At the rev-vdW-DF2 level, cyclo[CH(SiH)CHCHCHCH](ads) → C5H5(ads) + SiH(ads) over Ni/Si-terminated NiSi (111) (remark: not checked against measurements) shows a reaction energy (each species adsorbed separately) of -0.94 eV.
According to RPBE, ruthenium metal (P6_3/mmc, hexagonal) ((11-22)[11-2-3] shear loading, all other σij = 0) (remark: the same calculation in r2SCAN missed its lab check) has an ideal shear strength (first peak of the true stress) of 21.3 GPa.
According to HSE06 hybrid DFT, near-interface N vacancy in Si3N4/Si(111) (at a depth of 2.2 Å in amorphous Si3N4 from interface 2, 3-fold coordinated by Si) (remark: one site in one model) has a net spin moment (charge state -1) of 0.00 μB and a shortest distance across the vacancy, Si-Si (charge state -1) of 2.32 Å.
According to rev-vdW-DF2, Si-terminated PtSi(011) slab (axes b < a < c) carrying adsorbed PtF2 (remark: this method missed its lab check on binding energies; some starts fell apart, so it may be short-lived) has a harmonic free energy of adsorption at 10 Pa (200 °C) of -2.29 eV, a harmonic free energy of adsorption at 10 Pa (300 °C) of -2.05 eV and a harmonic free energy of adsorption at 10 Pa (400 °C) of -1.82 eV.
At the r2SCAN meta-GGA level, the bound H–vacancy pair, with the vacancy on the Al site, in platinum dialuminide (Fm-3m, cubic) (H adjacent to 1 Pt and 1 Al) shows a Bader charge of H of -0.27 e and a Bader volume of H of 6.3 Å³.
According to RPBE//rev-vdW-DF2, the dissociation of adsorbed CH2CC into adsorbed CH2 and C2 on Si-terminated C49 TiSi2(021) (lattice parameters a < c < b) (remark: not checked against measurements) has a reaction energy (each species adsorbed separately) of 0.26 eV.
According to transition-state theory on optB88-vdW//r2SCAN+rVV10, the reaction Ru(acac)2(CO)2 → Ru(acac)(CO)2* + acac* (Ru(acac)2(CO)2 = bis(acetylacetonato)dicarbonylruthenium) on amorphous Ta2O5 surface bearing 4.7 OH groups per nm² (1.27 nm² surface unit cell, gas-phase pressure of 10 Pa) (remark: r2SCAN+rVV10 missed its lab check on sticking probabilities; crowded by its periodic images; from a constrained structure, not a true saddle; one patch of a glass that a learned potential made; the product can fall back, so it assumes a further step that takes 1 s; the slab has a lower form; with estimated vibrations) has a log10 of the net rate per site in s⁻¹, ignoring competing reactions (150 °C) of -15.1, a log10 of the net rate per site in s⁻¹, ignoring competing reactions (250 °C) of -12.3, a log10 of the net rate per site in s⁻¹, ignoring competing reactions (350 °C) of -12.6 and a log10 of the net rate per site in s⁻¹, ignoring competing reactions (450 °C) of -13.2.
According to r2SCAN-D4//ωB97X-D3(BJ), the gas-phase dissociative electron attachment e⁻ + WCp(CO)(NO) → WCp(CO)⁻ + NO (remark: not checked against measurements; a ground state's spin is unsure) has a thermochemical threshold energy at 0 K of 3.15 eV.
According to DFT-LDA, Y-doped polar orthorhombic (Pca2_1) HfO2 with Y on 6.25% of cation sites, compensating vacancies on 1.56% and uncompensated vacancies on 3.12% of the O sites (no applied stress, one SQS realization with cell contents Hf30Y2O61) (remark: not checked against measurements; an electronic state is unsure) has a Hill bulk modulus of 220 GPa and a Hill shear modulus of 107 GPa.
At the harmonic transition-state theory on r2SCAN+rVV10//rev-vdW-DF2 level, loss of a C atom from CCHCHCCHC* to the Rh(111) surface, leaving CHCCHCHC* + C* (remark: the same calculation in rev-vdW-DF2 missed its lab check on barriers; the slab's lower magnetic state isn't used) shows a log10 of the forward rate constant in s⁻¹ (200 °C) of -1.3, a log10 of the forward rate constant in s⁻¹ (300 °C) of 1.3, a log10 of the forward rate constant in s⁻¹ (400 °C) of 3.1 and a log10 of the backward rate constant in s⁻¹ (300 °C, per site at unit coverages) of 2.2.
According to transition-state theory on CCSD(T)//PBE0-D3(BJ), the gas-phase reaction Si2Cl6 + HF → SiFCl3 + SiHCl3 (remark: not checked against measurements; the barrier from the reactants' complex may be much higher) has a log10 of the rate per molecule in s⁻¹ under 100 Pa of the co-reactant (200 °C) of -17.8, a log10 of the rate per molecule in s⁻¹ under 100 Pa of the co-reactant (300 °C) of -14.1 and a log10 of the rate per molecule in s⁻¹ under 100 Pa of the co-reactant (400 °C) of -11.5.
At the r2SCAN meta-GGA level, an added Cu atom in a-Zr2Al2O7 (energetically preferred site of each cell, arithmetic mean over cells) (remark: not checked against measurements; a learned potential made the glass; charge or spin leaves the guest in some cells) shows a transition level above valence band (+1/-1) of 3.34 eV.
At the HSE06 on r2SCAN+rVV10 geometries level, antipolar orthorhombic (Pbca) ZrO2 doped with 12.5 cat.% Si (no applied stress, one SQS realization with cell contents Zr28Si4O64) (remark: not checked against measurements) shows a calculated band gap (counting any defect levels) of 5.01 eV.
At the ωB97M-V//ωB97X-D3(BJ) level, gaseous Pt(MeCp) (name: (methylcyclopentadienyl)platinum) shows an adiabatic ionization energy of 6.69 eV.
At the r2SCAN meta-GGA level, cobalt disilicide (Fm-3m, cubic) (CaF2 prototype, tensile axis ∥ [221], all other σij = 0) shows a shortest Si-Si distance (among the unstrained crystal's neighbours, at the highest stress) of 2.5 Å, a longest Si-Si distance (among the unstrained crystal's neighbours, at the highest stress) of 2.88 Å, a shortest Co-Si distance (among the unstrained crystal's neighbours, at the highest stress) of 2.31 Å and a longest Co-Si distance (among the unstrained crystal's neighbours, at the highest stress) of 2.38 Å.
At the LAK ΔSCF on r2SCAN geometries level, an O atom (neighbours In at 2.06 Å (which has 5 O), In at 2.07 Å (5 O), In at 2.09 Å (5 O); 2.73 Å from the defect) at interstitial H (charge -1; as H on metal; nearest metals Zn at 1.6 Å, In at 2.3 Å, In at 2.6 Å, Ga at 3.4 Å and In at 3.6 Å) in amorphous oxide with a metal composition of In:Ga:Zn = 2:2:1 (remark: not checked against measurements; a learned potential made the glass; usually not the lowest form at this charge; without the cell's charged background, about 0.2 eV higher per unit of positive charge) shows a core-level O 1s binding-energy shift (relative to its element's mean in the defect-free film) of -0.28 eV.